Simulation summary

Ga2Se2S [Imm2]; HSE06 hybrid DFT; magnetization M 0.00 μB/atom
BaCaLaH$_{7}$ [P3m1, no. 156]; r2SCAN meta-GGA; magnetization M 0.00 μB/atom
TiTaS4 [P-3m1]; r2SCAN meta-GGA; magnetization M 0.00 μB/atom
SiSeS [Ima2, no. 46]; HSE06 hybrid DFT; magnetization M 0.00 μB/atom
YCoSi$_{2}$ [Cmcm, no. 63]; r2SCAN meta-GGA; magnetization M 0.00 μB/atom
SnBrF [Cmce, no. 64]; r2SCAN+rVV10; magnetization M 0.00 μB/atom
Ca$_{2}$PbO$_{4}$ [Pbam, no. 55]; r2SCAN meta-GGA; magnetization M 0.00 μB/atom
Pt$_{7}$Zn [Fm-3m, no. 225]; r2SCAN meta-GGA; magnetization M 0.00 μB/atom
SrS$_{3}$ [P-42$_{1}$m, no. 113]; HSE06 hybrid DFT; magnetization M 0.00 μB/atom
La$_{2}$UO$_{6}$ [Immm, no. 71]; r2SCAN meta-GGA; magnetization M 0.00 μB/atom
ErAu4 [I4/m]; r2SCAN meta-GGA (remark: 4f moments left out); magnetization M 0.00 μB/atom
KGdS$_{4}$ [P4/nbm, no. 125]; r2SCAN meta-GGA; magnetization M 0.00 μB/atom
ThNiC [P4$_{2}$/mmc, no. 131]; r2SCAN meta-GGA; magnetization M 0.00 μB/atom
InPbPSe [P3m1, no. 156]; rev-vdW-DF2; magnetization M 0.00 μB/atom
BeAl$_{2}$Po$_{4}$ [I-4, no. 82]; r2SCAN+rVV10; magnetization M 0.00 μB/atom
ordered Ba$_{0.5}$Ca$_{0.5}$O$_{2}$ [C2/m, no. 12]; r2SCAN+rVV10; magnetization M 0.00 μB/atom
NaNbS$_{2}$ [R3m, no. 160]; r2SCAN+rVV10; magnetization M 0.00 μB/atom
Dy$_{2}$Sc$_{3}$S$_{6}$ [C2/c, no. 15]; r2SCAN meta-GGA (remark: 4f moments left out); magnetization M 0.00 μB/atom
IrGeP [P2$_{1}$3, no. 198]; r2SCAN meta-GGA; magnetization M 0.00 μB/atom
double perovskite Ba$_{2}$ZnUO$_{6}$; r2SCAN meta-GGA; magnetization M 0.00 μB/atom
V2H [I41/amd]; r2SCAN meta-GGA; magnetization M 0.00 μB/atom
ScZr2Tc [Fm-3m]; r2SCAN meta-GGA (remark: the magnetic order is undecided); magnetization M 0.06 μB/atom
KNa$_{2}$Li$_{2}$Bi$_{4}$ [Cm, no. 8]; r2SCAN+rVV10; magnetization M 0.00 μB/atom
Ca$_{2}$GaGeN$_{2}$ [P4mm, no. 99]; r2SCAN+rVV10; magnetization M 0.00 μB/atom